Calculated properties

B2 TcV
functional: DFT (r2SCAN)
formation energy: -0.45 eV/atom

MgHgSi2As4 (I-4)
functional: derived from HSE06, and from the study of doping limits (r2SCAN, against HSE06's band edges)
span between the two doping limits: 1.33 eV